Computed values

lithium oxide (Li<sub>2</sub>O) (space group No. 136), +0.75% uniaxial deformation along [100] by HSE06+BSE => binding energy of the lowest direct exciton 0.712 eV, energy of the lowest bright exciton 4.495 eV, refractive index at 589 nm with excitons 1.887; vs measured: unstrained Li2O (cubic, Fm-3m): refractive index 1.644 (at 589 nm, 298 K)
IrPt (space group No. 166), with the lattice vectors of IrRh by HISS+SOC => density of states within about 0.2 eV of the Fermi level 0.879 states/eV per atom, mean Fermi velocity 5.891 10⁵ m/s
Li<sub>2</sub>InGaS<sub>4</sub> (space group No. 82), at a pressure of 8 GPa by GGA-PBEsol => static dielectric constant 7.8
zinc-blende mercury telluride, ε<sub>biax</sub> = -4.5% in the (001) plane by Stillinger-Weber (force field) => energy relative to the unstrained cell 21.81 meV/atom, mean in-plane stress, positive in tension -2.291 GPa
CaO<sub>3</sub> (space group No. 41) by r2SCAN+D3(BJ) (remark: doubtful: it includes the strain energy of another functional's geometry) => formation energy -1.58 eV/atom
B<sub>2</sub>PN (space group No. 160) by PET-OMAD-S (machine-learned potential) => shear modulus (Hill average) 174.2 GPa, Young's modulus (Hill average) 413.0 GPa, elastic constant C11 405.0 GPa, elastic constant C12 91.46 GPa, elastic constant C13 99.80 GPa, elastic constant C33 609.3 GPa
Zn<sub>2</sub>Sc<sub>3</sub>InO<sub>8</sub> (space group No. 166), with the lattice vectors of Zn<sub>2</sub>Al<sub>3</sub>InO<sub>8</sub> by r2SCAN+D3(BJ)-ATM (remark: without LO-TO splitting) => highest zone-center phonon frequency 793 cm-1
germanium diselenide (GeSe<sub>2</sub>) (space group No. 21), with the lattice vectors of SiSe<sub>2</sub> by HSE06+D3(BJ) (remark: doubtful) => computed smallest direct gap 1.058 eV; vs measured: unstrained GeSe2 (P21/c): band gap 2.5 eV (crystalline)